Simulation summary

crystal	space group	functional	plasma energy [eV]	rms Fermi velocity ⟨v_F²⟩^(1/2) [×10⁵ m/s]	ρ0λ product [×10⁻¹⁶ Ω m²]	minimum unscreened plasma frequency [eV]	maximum plasma energy ħω_p [eV]	ρ0λ along the best axis [×10⁻¹⁶ Ω m²]
Y3Cu4Zn2	C2/m	r²SCAN	4.80	4.69	11.3	4.14	5.39	9.61